* C₈H₁₆N₂O₃ [P-1, #2]: r2SCAN+rVV10 elastic tensor component C24 4.1 GPa, elastic tensor component C25 -0.5 GPa, elastic tensor component C26 6.5 GPa, elastic tensor component C34 0.4 GPa, elastic tensor component C35 -3.9 GPa, elastic tensor component C36 -1.2 GPa
* lutetium iron oxide (LuFe₂O₄) [Pm, #6]: r2SCAN+U elastic tensor component C46 1.3 GPa
* manganese indium gallium fluoride (MnInGaF₆) [P312, #149]: r2SCAN+U elastic tensor component C11 75.8 GPa, elastic tensor component C12 50.2 GPa, elastic tensor component C13 25.2 GPa, elastic tensor component C33 34.8 GPa, elastic tensor component C44 9.9 GPa, elastic tensor component C15 3.8 GPa
* CaNiSnO(PO₄)₂ [Pnma, #62]: r2SCAN+U elastic tensor component C11 194 GPa, elastic tensor component C12 75.8 GPa, elastic tensor component C13 58.3 GPa, elastic tensor component C22 221 GPa, elastic tensor component C23 39.4 GPa, elastic tensor component C33 67.1 GPa